First-principles data

In4NP2As (R3m) / GGA-PBEsol / V/N 23.4 A^3/atom
Sc₂InAl₂N₅ (Imm2) / r²SCAN (remark: doubtful: it includes the strain energy of another functional's geometry) / enthalpy of formation -1.35 eV/atom
BAs, Ge substituting for As in a sheet, 1 in 16 / GGA-PBEsol / lattice parameter a 3.369 Å / out-of-plane distance between the outermost atoms 0.000 Å / avg. dopant–NN distance (3 neighbors) 1.969 Å / relative change in area per atom 0.385 %
TaSiC₂ (P3m1), P atom occupying a C lattice site (P(C)) (site 5 of 6), site fraction 1/18 / PET-OMat-S (machine-learned potential) / ΔE_sub 0.09 eV
GeSSe (P3m1), isolated sheet, layer count 4 / TPSS (remark: doubtful) / EA 5.98 eV
(110) B2 ScAl surface (Pm3̄m), 11.8 Å slab / WC / computed bandgap 0.00 eV
SnGeSSe (R3m), neutral Ge-site vacancy (V(Ge)), supercell of 28 atoms / r²SCAN / mean radial shift ⟨Δr⟩ of the defect's first neighbours (negative if inward) 0.103 Å / largest displacement of a host atom 0.145 Å
bulk Janus 3R-MoSSe / PBE+D3(BJ) / lattice parameter a 3.216 Å / cell parameter along the c axis 18.39 Å
Sn₂PtS₃Se₃ (Cm) / r²SCAN+rVV10 / orientationally averaged effective hole mass (harmonic average) 0.654 m0
AlN, thin film exposing the (110) face, approximately 11 Å thick / HSE06@PBE / computed bandgap 3.86 eV
(101̄0) CdMgO₂ surface (R3̄m), 5.4 Å slab / MACE-MPA-0 (machine-learned potential) / surface energy σ 1.37 J m⁻²
HfZr₇O₁₆ (P1) / SevenNet-l3i5 (machine-learned potential) / V/N 12.2 A^3/atom
VAg₃ (Pm3̄m) / GGA-PBE / lattice parameter a 4.131 Å / ρ_calc 8.825 g/cc / mean nearest-neighbor separation 2.921 Å / shortest interatomic distance 2.921 Å
Si₆C₅Ge (Cm), Ga atom occupying a Si lattice site (Ga(Si)) (site 2 of 6), with 16.7% gallium / PBE+SOC / density of states within about 0.4 eV of the Fermi energy 0.089 states/eV per atom
HfPtSe4 (C2/m), sheet, 1 layer / PBE+D3(BJ) / mean nearest-neighbor separation 2.574 Å / out-of-plane distance between the outermost atoms 3.403 Å / lattice parameter a 3.725 Å / unit cell dimension b 12.32 Å
Co₃NiSi₈ (Pm3̄m), Ge atom occupying a Si lattice site (Ge(Si)), site fraction 1/16 / r²SCAN (remark: doubtful: it includes the strain energy of another functional's geometry) / ΔE_sub 0.74 eV